1. cubic diamond (C), N-Si pair ($\mathrm{N_{C}}$–$\mathrm{Si_{C}}$), most favourable atomic arrangement for each defect charge: HSE ΔE$_{f}$ (q = -1, E$_{F}$ = E$_{VBM}$) at a hydrostatic volume change ΔV/V$_{0}$ = -1.5% 460 meV, ΔE$_{f}$ (q = -1, E$_{F}$ = E$_{VBM}$) at a hydrostatic volume change ΔV/V$_{0}$ = +1.5% -453 meV, ΔE$_{f}$ at -2% biaxial strain in the (001) plane, lowest-energy defect orientation, q = -1, E$_{F}$ = E$_{VBM}$ 357 meV, ΔE$_{f}$ at +2% biaxial strain in the (001) plane, lowest-energy defect orientation, q = -1, E$_{F}$ = E$_{VBM}$ -1569 meV, change in defect formation energy at -1% strain under uniaxial stress along [110] for charge state -1, most favorable orientation, Fermi level at the VBM 15 meV, change in defect formation energy at +1% strain under uniaxial stress along [110] for charge state -1, most favorable orientation, Fermi level at the VBM -522 meV
2. m-HfO$_{2}$, Ti-N pair ($\mathrm{Ti_{Hf}}$–$\mathrm{N_{i}}$), most favourable atomic arrangement for each defect charge: HSE (remark: the supercell may bias an open shell's anisotropy; not checked against measurements) ΔE$_{f}$ (q = +2, E$_{F}$ = E$_{VBM}$) at a hydrostatic volume change ΔV/V$_{0}$ = -1.5% -25 meV, ΔE$_{f}$ (q = +2, E$_{F}$ = E$_{VBM}$) at a hydrostatic volume change ΔV/V$_{0}$ = +1.5% -5 meV, formation energy at -2% (001) biaxial strain relative to the unstrained crystal, charge state +2, Fermi level at the valence band maximum -29 meV, formation energy at +2% (001) biaxial strain relative to the unstrained crystal, charge state +2, Fermi level at the valence band maximum -87 meV, ΔE^f (q = +2, E$_{F}$ = E$_{v}$, σ ∥ [100], ε = -1%) -31 meV, ΔE^f (q = +2, E$_{F}$ = E$_{v}$, σ ∥ [100], ε = +1%) 28 meV
3. B2 AlNi, Cu substitutional on Al: GGA-PBEsol (remark: not checked against measurements) formation energy change ΔE$_{form}$ for a -1.5% hydrostatic change in cell volume -34 meV, formation energy change ΔE$_{form}$ for a +1.5% hydrostatic change in cell volume 32 meV, formation energy relative to the unstrained crystal at -2% biaxial strain in the (001) plane -67 meV, formation energy relative to the unstrained crystal at +2% biaxial strain in the (001) plane 0 meV, strain-induced shift in formation energy, uniaxial stress along [100], ε = -1% -8 meV, strain-induced shift in formation energy, uniaxial stress along [100], ε = +1% 2 meV
4. 4H-SiC, O-O pair ($\mathrm{O_{i}}$–$\mathrm{O_{i}}$), most favourable atomic arrangement for each defect charge: HSE (remark: not checked against measurements) ΔE$_{f}$ (q = -2, E$_{F}$ = E$_{VBM}$) at a hydrostatic volume change ΔV/V$_{0}$ = -1.5% 380 meV, ΔE$_{f}$ (q = -2, E$_{F}$ = E$_{VBM}$) at a hydrostatic volume change ΔV/V$_{0}$ = +1.5% -371 meV, formation energy at -2% (001) biaxial strain relative to the unstrained crystal, charge state -2, Fermi level at the valence band maximum 944 meV, formation energy at +2% (001) biaxial strain relative to the unstrained crystal, charge state -2, Fermi level at the valence band maximum -1259 meV, change in defect formation energy at -1% strain under uniaxial stress along [100] for charge state -2, most favorable orientation, Fermi level at the VBM -45 meV, change in defect formation energy at +1% strain under uniaxial stress along [100] for charge state -2, most favorable orientation, Fermi level at the VBM -348 meV
5. ZrHfO$_{4}$ [Pc], N-Si pair ($\mathrm{N_{O}}$–$\mathrm{Si_{Hf}}$), chemically ordered alloy, most stable configuration at every charge state: HSE (remark: not checked against measurements) ΔE$_{f}$ (q = +3, E$_{F}$ = E$_{VBM}$) at a hydrostatic volume change ΔV/V$_{0}$ = -1.5% -39 meV, ΔE$_{f}$ (q = +3, E$_{F}$ = E$_{VBM}$) at a hydrostatic volume change ΔV/V$_{0}$ = +1.5% 10 meV, formation energy at -2% (001) biaxial strain relative to the unstrained crystal, charge state +3, Fermi level at the valence band maximum 64 meV, formation energy at +2% (001) biaxial strain relative to the unstrained crystal, charge state +3, Fermi level at the valence band maximum -201 meV, ΔE^f (q = +3, E$_{F}$ = E$_{v}$, σ ∥ [100], ε = -1%) 26 meV, ΔE^f (q = +3, E$_{F}$ = E$_{v}$, σ ∥ [100], ε = +1%) -31 meV
6. monoclinic ZrO$_{2}$, N substitutional on O, most favourable atomic arrangement for each defect charge: HSE (remark: the supercell may bias an open shell's anisotropy; not checked against measurements) ΔE$_{f}$ (q = +4, E$_{F}$ = E$_{VBM}$) at a hydrostatic volume change ΔV/V$_{0}$ = -1.5% 169 meV, ΔE$_{f}$ (q = +4, E$_{F}$ = E$_{VBM}$) at a hydrostatic volume change ΔV/V$_{0}$ = +1.5% -196 meV, formation energy at -2% (001) biaxial strain relative to the unstrained crystal, charge state +4, Fermi level at the valence band maximum -294 meV, formation energy at +2% (001) biaxial strain relative to the unstrained crystal, charge state +4, Fermi level at the valence band maximum -94 meV, ΔE^f (q = +4, E$_{F}$ = E$_{v}$, σ ∥ [100], ε = -1%) -4 meV, ΔE^f (q = +4, E$_{F}$ = E$_{v}$, σ ∥ [100], ε = +1%) 0 meV
7. beta-Ga2O3 [C2/m], C on O's site next to Mg on Ga's site, in its lowest form at each charge: HSE (remark: the pair may not be bound; the supercell may bias an open shell's anisotropy; not checked against measurements) ΔE$_{f}$ (q = -2, E$_{F}$ = E$_{VBM}$) at a hydrostatic volume change ΔV/V$_{0}$ = -1.5% 232 meV, ΔE$_{f}$ (q = -2, E$_{F}$ = E$_{VBM}$) at a hydrostatic volume change ΔV/V$_{0}$ = +1.5% -234 meV, formation energy at -2% (001) biaxial strain relative to the unstrained crystal, charge state -2, Fermi level at the valence band maximum 428 meV, formation energy at +2% (001) biaxial strain relative to the unstrained crystal, charge state -2, Fermi level at the valence band maximum -669 meV, ΔE^f (q = -2, E$_{F}$ = E$_{v}$, σ ∥ [100], ε = -1%) 68 meV, ΔE^f (q = -2, E$_{F}$ = E$_{v}$, σ ∥ [100], ε = +1%) -72 meV
8. low quartz (SiO$_{2}$), As substitutional on O, most favourable atomic arrangement for each defect charge: HSE (remark: not checked against measurements) ΔE$_{f}$ (q = -1, E$_{F}$ = E$_{VBM}$) at a hydrostatic volume change ΔV/V$_{0}$ = -1.5% 114 meV, ΔE$_{f}$ (q = -1, E$_{F}$ = E$_{VBM}$) at a hydrostatic volume change ΔV/V$_{0}$ = +1.5% -112 meV, formation energy at -2% (001) biaxial strain relative to the unstrained crystal, charge state -1, Fermi level at the valence band maximum 310 meV, formation energy at +2% (001) biaxial strain relative to the unstrained crystal, charge state -1, Fermi level at the valence band maximum -313 meV, change in defect formation energy at -1% strain under uniaxial stress along [100] for charge state -1, most favorable orientation, Fermi level at the VBM 58 meV, change in defect formation energy at +1% strain under uniaxial stress along [100] for charge state -1, most favorable orientation, Fermi level at the VBM -114 meV
9. theta-Al$_{2}$O$_{3}$, vacancy-vacancy pair ($\mathrm{V_{Al}}$–$\mathrm{V_{O}}$), most favourable atomic arrangement for each defect charge: HSE (remark: the supercell may bias an open shell's anisotropy; not checked against measurements) ΔE$_{f}$ (q = +1, E$_{F}$ = E$_{VBM}$) at a hydrostatic volume change ΔV/V$_{0}$ = -1.5% -24 meV, ΔE$_{f}$ (q = +1, E$_{F}$ = E$_{VBM}$) at a hydrostatic volume change ΔV/V$_{0}$ = +1.5% 8 meV, formation energy at -2% (001) biaxial strain relative to the unstrained crystal, charge state +1, Fermi level at the valence band maximum -180 meV, formation energy at +2% (001) biaxial strain relative to the unstrained crystal, charge state +1, Fermi level at the valence band maximum 104 meV, ΔE^f (q = +1, E$_{F}$ = E$_{v}$, σ ∥ [100], ε = -1%) -2 meV, ΔE^f (q = +1, E$_{F}$ = E$_{v}$, σ ∥ [100], ε = +1%) 4 meV
10. wurtzite AlN [P63mc], Mg on Al's site next to O on N's site, in its lowest form at each charge: HSE (remark: not checked against measurements) ΔE$_{f}$ (q = +1, E$_{F}$ = E$_{VBM}$) at a hydrostatic volume change ΔV/V$_{0}$ = -1.5% 76 meV, ΔE$_{f}$ (q = +1, E$_{F}$ = E$_{VBM}$) at a hydrostatic volume change ΔV/V$_{0}$ = +1.5% -77 meV, formation energy at -2% (001) biaxial strain relative to the unstrained crystal, charge state +1, Fermi level at the valence band maximum 104 meV, formation energy at +2% (001) biaxial strain relative to the unstrained crystal, charge state +1, Fermi level at the valence band maximum -124 meV, change in defect formation energy at -1% strain under uniaxial stress along [100] for charge state +1, most favorable orientation, Fermi level at the VBM 11 meV, change in defect formation energy at +1% strain under uniaxial stress along [100] for charge state +1, most favorable orientation, Fermi level at the VBM -21 meV
11. zinc-blende AlAs [F-43m], O on As's site, in its lowest form at each charge: HSE (remark: not checked against measurements) ΔE$_{f}$ (q = -1, E$_{F}$ = E$_{VBM}$) at a hydrostatic volume change ΔV/V$_{0}$ = -1.5% -187 meV, ΔE$_{f}$ (q = -1, E$_{F}$ = E$_{VBM}$) at a hydrostatic volume change ΔV/V$_{0}$ = +1.5% 176 meV, ΔE$_{f}$ at -2% biaxial strain in the (001) plane, lowest-energy defect orientation, q = -1, E$_{F}$ = E$_{VBM}$ -592 meV, ΔE$_{f}$ at +2% biaxial strain in the (001) plane, lowest-energy defect orientation, q = -1, E$_{F}$ = E$_{VBM}$ 3 meV, change in defect formation energy at -1% strain under uniaxial stress along [110] for charge state -1, most favorable orientation, Fermi level at the VBM -185 meV, change in defect formation energy at +1% strain under uniaxial stress along [110] for charge state -1, most favorable orientation, Fermi level at the VBM -48 meV
12. BN [F-43m], interstitial H, in its lowest form at each charge: HSE (remark: not checked against measurements) ΔE$_{f}$ (q = +1, E$_{F}$ = E$_{VBM}$) at a hydrostatic volume change ΔV/V$_{0}$ = -1.5% 152 meV, ΔE$_{f}$ (q = +1, E$_{F}$ = E$_{VBM}$) at a hydrostatic volume change ΔV/V$_{0}$ = +1.5% -153 meV, ΔE$_{f}$ at -2% biaxial strain in the (001) plane, lowest-energy defect orientation, q = +1, E$_{F}$ = E$_{VBM}$ 350 meV, ΔE$_{f}$ at +2% biaxial strain in the (001) plane, lowest-energy defect orientation, q = +1, E$_{F}$ = E$_{VBM}$ -177 meV, change in defect formation energy at -1% strain under uniaxial stress along [110] for charge state +1, most favorable orientation, Fermi level at the VBM 78 meV, change in defect formation energy at +1% strain under uniaxial stress along [110] for charge state +1, most favorable orientation, Fermi level at the VBM -109 meV
13. rhombohedral AlLaO$_{3}$, Cu substitutional on Al, most favourable atomic arrangement for each defect charge: HSE (remark: rough, as the host's stress is far from linear; the supercell may bias an open shell's anisotropy; not checked against measurements) formation energy relative to the unstrained crystal at -1.5% hydrostatic volume strain, defect charge 0 68 meV, formation energy relative to the unstrained crystal at +1.5% hydrostatic volume strain, defect charge 0 -67 meV, strain-induced shift in formation energy under +2% in-plane biaxial strain on (001), charge state q = 0 -178 meV, E$_{form}$(ε = -1%) − E$_{form}$(ε = 0), uniaxial σ ∥ [100], q = 0, lowest-energy orientation 14 meV, E$_{form}$(ε = +1%) − E$_{form}$(ε = 0), uniaxial σ ∥ [100], q = 0, lowest-energy orientation -24 meV
14. W [Im-3m], Nb on W's site: GGA-PBEsol (remark: this method missed its lab check) formation energy change ΔE$_{form}$ for a -1.5% hydrostatic change in cell volume 44 meV, formation energy change ΔE$_{form}$ for a +1.5% hydrostatic change in cell volume -45 meV, formation energy relative to the unstrained crystal at -2% biaxial strain in the (110) plane 65 meV, formation energy relative to the unstrained crystal at +2% biaxial strain in the (110) plane -75 meV, strain-induced shift in formation energy, uniaxial stress along [100], ε = -1% 14 meV, strain-induced shift in formation energy, uniaxial stress along [100], ε = +1% -12 meV
15. diamond cubic Si [Fd-3m], B-Zn pair ($\mathrm{B_{Si}}$–$\mathrm{Zn_{Si}}$), most favourable atomic arrangement for each defect charge: HSE ΔE$_{f}$ (q = -1, E$_{F}$ = E$_{VBM}$) at a hydrostatic volume change ΔV/V$_{0}$ = -1.5% -76 meV, ΔE$_{f}$ (q = -1, E$_{F}$ = E$_{VBM}$) at a hydrostatic volume change ΔV/V$_{0}$ = +1.5% 63 meV, ΔE$_{f}$ at -2% biaxial strain in the (001) plane, lowest-energy defect orientation, q = -1, E$_{F}$ = E$_{VBM}$ -282 meV, ΔE$_{f}$ at +2% biaxial strain in the (001) plane, lowest-energy defect orientation, q = -1, E$_{F}$ = E$_{VBM}$ -101 meV, change in defect formation energy at -1% strain under uniaxial stress along [110] for charge state -1, most favorable orientation, Fermi level at the VBM -132 meV, change in defect formation energy at +1% strain under uniaxial stress along [110] for charge state -1, most favorable orientation, Fermi level at the VBM -30 meV
16. MgO [Fm-3m], Hg substitutional on Mg, most favourable atomic arrangement for each defect charge: HSE (remark: the supercell may bias an open shell's anisotropy; not checked against measurements) ΔE$_{f}$ (q = +1, E$_{F}$ = E$_{VBM}$) at a hydrostatic volume change ΔV/V$_{0}$ = -1.5% 171 meV, ΔE$_{f}$ (q = +1, E$_{F}$ = E$_{VBM}$) at a hydrostatic volume change ΔV/V$_{0}$ = +1.5% -164 meV, ΔE$_{f}$ at -2% biaxial strain in the (001) plane, lowest-energy defect orientation, q = +1, E$_{F}$ = E$_{VBM}$ 231 meV, ΔE$_{f}$ at +2% biaxial strain in the (001) plane, lowest-energy defect orientation, q = +1, E$_{F}$ = E$_{VBM}$ -330 meV, change in defect formation energy at -1% strain under uniaxial stress along [110] for charge state +1, most favorable orientation, Fermi level at the VBM 71 meV, change in defect formation energy at +1% strain under uniaxial stress along [110] for charge state +1, most favorable orientation, Fermi level at the VBM -45 meV